Computed values

Compound	Space group	Case	Method	Result
IrGe	No. 194	-	PBEsol	reflectivity R(λ = 589 nm) 64.31 %; index of refraction at 589 nm 2.055; extinction coefficient κ (λ = 589 nm) 3.701; index of refraction at 193 nm 2.158; extinction coefficient κ (λ = 193 nm) 2.732
LaYRh2In4	Amm2	1 + 1 superlattice	r2SCAN	formation energy per atom -0.75 eV/atom
Zr3Ti3Sn2	P-6m2	1 + 1 superlattice	WC	reflectivity R(λ = 589 nm) 54.15 %; index of refraction at 589 nm 2.971; extinction coefficient κ (λ = 589 nm) 3.186; index of refraction at 193 nm 1.209; extinction coefficient κ (λ = 193 nm) 2.542
Ta4VWMn2	No. 123	2 + 2 superlattice	r2SCAN	density 14.52 g cm⁻³; ⟨d_NN⟩ 2.689 Å; cell parameter a 3.113 Å; c 25.22 Å; mean nearest-neighbour (NN) distance of tungsten for a coordination number of 8 2.763 Å; mean nearest-neighbour (NN) distance of vanadium for a coordination number of 8 2.729 Å
Sr2CaMgCd2Sb2As2	No. 8	-	MACE-MPA-0 (machine-learned potential)	Debye temperature (elastic) 228.4 K
RuInSn	No. 125	2 + 2 superlattice	PBEsol	formation energy per atom -0.12 eV/atom
niobium disulfide (NbS2)	No. 166	-	rev-vdW-DF2	density of states within about 0.4 eV of the Fermi energy 0.516 states/eV per atom
MgCo2Zn3Sn2	No. 156	-	SCAN	density of states within about 0.4 eV of the Fermi energy 0.471 states/eV per atom